Calculated properties

DFT-r2SCAN run on AuAl₂ (space group Fm3̄m), V_Al–B complex, B coordinated by 7 Al and 1 Au, one Au displaced from its lattice site onto the Al sublattice finished: vibrational energy ħω of B in the fixed host (lowest of three modes) = 39 meV, vibrational energy ħω of B in the fixed host (middle of three modes) = 39 meV, vibrational energy ħω of B in the fixed host (highest of three modes) = 55 meV